[r2SCAN] Sn2As2S5 (P-3m1): net spin moment = 0.0 μB per atom
[r2SCAN] hexagonal Y2CS (P6_3/mmc, #194), (10-10) surface plane: γ_surf = 1.1 J m-2
[r2SCAN] Ba2La4Mg3HfTa2O18 (P21/c): net spin moment = 0.0 μB per atom
[r2SCAN] orthorhombic DyMgB4 (Cmmm, #65), (131) surface plane: γ_surf = 1.9 J m-2
[r2SCAN] orthorhombic CsZnIn2P3 (Ama2, #40): modulus of rigidity (G) = 24 GPa, Young's modulus (Y) = 64 GPa
[r²SCAN+rVV10] orthorhombic MgCdSb4 (F222, #22): net spin moment = 0.0 μB per atom
[r2SCAN] monoclinic cobalt diarsenide (P2_1/c, #14): calculated minimum direct energy gap = 0.30 eV; vs expt.: band gap = 0.35 eV (thermal gap, approximate)
[r2SCAN] ThMo6Se2S6 (P-1): net spin moment = 0.0 μB per atom
[r2SCAN] tetragonal CdAl2SnSb4 (I-4, #82), temperature: 300: c-axis phonon thermal conductivity κph at T = 300 K (Boltzmann transport equation, r²SCAN meta-GGA) = 10.05 W/m-K
[r²SCAN+rVV10, at 300 K with vibrations] Al2GeTe (I-42d): r2SCAN volume at 300 K including vibrational effects = 26.70 Å^3/atom
[r²SCAN+U] rhombohedral WMo3O6 (R3, #146), temperature: 300 (remark: without scattering by spins): lattice thermal conductivity along the most conductive direction at 300 K (BTE, r2SCAN+U) = 27.12 W/m-K, r2SCAN+U BTE mean phonon thermal conductivity at 300 K neglecting phonon-isotope scattering = 19.09 W/m-K, lattice thermal conductivity along the a axis at 300 K from the Boltzmann transport equation with r2SCAN+U = 14.52 W/m-K, κ_lat,b (300 K, BTE, r²SCAN+U) = 14.52 W/m-K, c-axis lattice thermal conductivity at 300 K from the Boltzmann transport equation with r2SCAN+U = 27.12 W/m-K
[Boltzmann equation in r²SCAN, with Ga's mass set to 27] CuAu-ordered GaAlN2 (P-4m2, #115), temperature: 300, mass of: Ga, mass: 27.0: average lattice thermal conductivity at 300 K (BTE, r2SCAN) with the atomic mass of one element changed = 236.52 W/m-K, lattice thermal conductivity along the most conductive direction at 300 K (BTE, r2SCAN, atomic mass of one element changed) = 239.77 W/m-K, lattice thermal conductivity along the least conductive direction at 300 K (BTE, r2SCAN, one element's atomic mass modified) = 230.02 W/m-K, r2SCAN-BTE phonon thermal conductivity anisotropy factor (highest/lowest direction) at 300 K after changing the atomic mass of one element = 1.04, isotopically pure average lattice thermal conductivity at 300 K (r2SCAN, BTE, one element's mass changed) = 246.94 W/m-K, average frequency-normalised phonon broadening at 300 K from Boltzmann transport in r2SCAN with a modified mass for one element = 0.20 %